Calculated properties

Crystal & Symmetry & System & Functional & Remark & Heat of formation [eV atom⁻¹] \\
\hline
BiO$_{3}$Sc & R3c, #161 & - & PBEsol & doubtful: it includes the strain energy of another functional's geometry & -2.41 \\
CrN$_{6}$Ti$_{4}$W & C2/m, #12 & - & LDA & doubtful: it includes the strain energy of another functional's geometry & -1.62 \\
Be$_{2}$Cd$_{3}$Hg$_{3}$S$_{12}$Zn$_{4}$ & Cm, #8 & - & PET-OMat-S+D3(BJ) (machine-learned potential) & - & -0.63 \\
Hf$_{2}$Se$_{6}$V & C2/m, #12 & 2D sheet, 1L & PET-OMat-S (machine-learned potential) & doubtful: it includes the strain energy of another functional's geometry & -1.08 \\